Computed values

Q: What does DFT-PBE give for orthorhombic CsKPdBr4 [Pmmm] (shear strain of +6.75% between the [100] and [010] directions)?
A: The calculated minimum direct energy gap is 1.308 eV.

Q: What does DFT (LDA) give for monoclinic AlB3N4 [C2/m] ((001) in-plane biaxial strain of +0.5%)?
A: The calculated minimum direct energy gap is 2.683 eV.

Q: What does hybrid DFT (HSE06) give for tetragonal LuBiAl2O6 [P4/mmm]?
A: The calculated minimum direct energy gap is 4.208 eV.

Q: What does LAK give for In2HfGeO7 [Cm] (on the lattice of In2HfSiO7)?
A: The calculated minimum direct energy gap is 3.407 eV.

Task: estimate the DFT-PBE result for SnSi11 [C2] (on the lattice of GeSi11).
Answer: calculated minimum direct energy gap 0.590 eV

Q: What does optB88-vdW give for monoclinic ordered Sn0.5Ge0.5C [Cm] (under biaxial strain of +1% in the (001) plane, other dimensions fixed)?
A: The calculated minimum direct energy gap is 1.742 eV.

Task: estimate the PBE0 result for tetragonal ordered Rb0.5K0.5Cl [P4/mmm].
Answer: calculated minimum direct energy gap 7.008 eV

Task: estimate the HSE03 result for GeBi3SbTe7 [P3m1] (remark: doubtful: the step to a band edge, which was taken from another method's bands, may not hold here).
Answer: calculated minimum direct energy gap 0.509 eV

Task: estimate the GW (G₀W₀@PBE) result for cubic C [Fd-3m].
Answer: calculated minimum direct energy gap 7.335 eV
Measurements on it find a smallest direct gap of 7.3 eV (diamond, 298 K).

Q: What does RPBE give for rhombohedral ZrC [R3m]?
A: The calculated minimum direct energy gap is 0.732 eV.

Q: What does PBE0@PBE give for BaSrZr2O6 [Fm-3m]?
A: The calculated minimum direct energy gap is 5.826 eV.

Task: estimate the r²SCAN+D3(BJ) result for tetragonal ZnSn3O4 [I4mm] (-1% uniaxial strain parallel to [001]).
Answer: calculated minimum direct energy gap 2.159 eV